Fe5Al3 in Im-3m, cubic, +1% isotropic strain within the (001) plane
functional: DFT (r2SCAN)
remark: doubtful
orbital part of the moment on the most strongly magnetic element: 0.051 μ_B
strain energy per atom: -4.022 meV per atom
⟨σ∥⟩ (tension positive): -3.524 GPa

MgMnF6 in P312, trigonal
functional: DFT (PBEsol)
remark: doubtful: the differences between the cells may be largely numerical noise or rounding
orbital part of the moment on the most strongly magnetic element: -0.024 μ_B

FePd2Rh in I-4m2, tetragonal
functional: DFT (LDA)
orbital part of the moment on the most strongly magnetic element: 0.073 μ_B

Mn2FeSi in P4/mmm, tetragonal
functional: DFT (PBEsol)
orbital part of the moment on the most strongly magnetic element: 0.024 μ_B